Simulation summary

We ran HSE06+D3 on BiSI (bismuth sulfoiodide) in #11 (at the lattice parameters of BiSBr) and found that its lowest optical phonon frequency at Γ (imaginary shown as negative) is 46.78 cm-1.

We ran r²SCAN on Sn2Si3 in C2/m and found that its lowest optical phonon frequency at Γ (imaginary shown as negative) is 64.99 cm-1, its orientation-averaged phonon thermal conductivity at 300 K is 25.03 W m⁻¹ K⁻¹ and its average lattice thermal conductivity of the isotopically pure crystal at 300 K is 26.70 W m⁻¹ K⁻¹.

When ordered W2.5Mo0.5Si in #115 is calculated with PBEsol, the lowest optical phonon frequency at Γ (imaginary shown as negative) is 110.3 cm-1, the ρab (phonon-limited, 300 K) is 13.56 μΩ·cm, the c-axis resistivity due to electron-phonon scattering at 300 K is 14.16 μΩ·cm, the EPC constant λ is 0.430 and the electron mean free path at 300 K is 7.493 nm.

We ran PBEsol on Mg2ZnO3 in Immm (+1.2% shear strain between [010] and [100]) and found that its lowest optical phonon frequency at Γ (imaginary shown as negative) is 159.1 cm-1, its orientation-averaged phonon thermal conductivity at 300 K is 16.32 W m⁻¹ K⁻¹ and its average lattice thermal conductivity of the isotopically pure crystal at 300 K is 16.72 W m⁻¹ K⁻¹.

When Ga4AlBP6 in P3m1 is calculated with PET-MAD-S 1.6 (machine-learned potential), the lowest optical phonon frequency at Γ (imaginary shown as negative) is 54.42 cm-1, the orientation-averaged phonon thermal conductivity at 300 K is 21.98 W m⁻¹ K⁻¹, the basal-plane (⊥ c) lattice thermal conductivity at T = 300 K is 23.20 W m⁻¹ K⁻¹, the c-axis component of the lattice thermal conductivity tensor at 300 K is 19.53 W m⁻¹ K⁻¹ and the average lattice thermal conductivity of the isotopically pure crystal at 300 K is 22.62 W m⁻¹ K⁻¹.

When Ge2Sn4SiC in Amm2 (+1.6% uniaxial strain along [100], other dimensions held) is calculated with r²SCAN, the lowest optical phonon frequency at Γ (imaginary shown as negative) is 48.84 cm-1.

We ran PBE0+SOC on LiInTe2 in P-3m1 (at 2 GPa) and found that its lowest optical phonon frequency at Γ (imaginary shown as negative) is 90.72 cm-1.

When CuAlS2 (copper aluminum disulfide) in #194 is calculated with PBEsol, the lowest optical phonon frequency at Γ (imaginary shown as negative) is 22.43 cm-1, the average ε∞ is 7.085 and the n_avg (long-wavelength limit, mean over directions) is 2.662. When CuAlS2 (chalcopyrite, I-42d) is measured, the refractive index is 2.4.

When Hg7S2Se3Te2 in #160 (at the lattice parameters of Cd7S2Se3Te2) is calculated with PET-OMAD-S (machine-learned potential), the lowest optical phonon frequency at Γ (imaginary shown as negative) is 10.26 cm-1.

We ran MACE-MPA-0 (machine-learned potential) on awaruite (Ni3Fe) and found that its lowest optical phonon frequency at Γ (imaginary shown as negative) is 194.8 cm-1.

We ran PBEsol on Li3Tl2Br5 in C2/m (+1% biaxial strain in the (001) plane) and found that its lowest optical phonon frequency at Γ (imaginary shown as negative) is 29.14 cm-1, its average ε∞ is 4.129 and its n_avg (long-wavelength limit, mean over directions) is 2.032.

We ran Stillinger-Weber (force field) on ordered Cd0.6Hg0.4S in #160 (-3% axial strain along [0001] at fixed cross-section) and found that its lowest optical phonon frequency at Γ (imaginary shown as negative) is 40.93 cm-1.

We ran WC on RbAlSi in #187 and found that its lowest optical phonon frequency at Γ (imaginary shown as negative) is 79.97 cm-1.

We ran r²SCAN on YSc2InN4 in P4/mmm (+2% biaxial strain in the (001) plane) and found that its lowest optical phonon frequency at Γ (imaginary shown as negative) is -94.29 cm-1.

We ran r²SCAN on CuBC4N4 (copper(I) tetracyanoborate) in #215 (-4.5% axial strain along [001] at fixed cross-section) and found that its lowest optical phonon frequency at Γ (imaginary shown as negative) is 32.43 cm-1, its average ε∞ is 3.229, its n_avg (long-wavelength limit, mean over directions) is 1.797 and its extraordinary minus ordinary refractive index is -0.035.

When La2O in #186 is calculated with HSE06, the lowest optical phonon frequency at Γ (imaginary shown as negative) is 13.42 cm-1.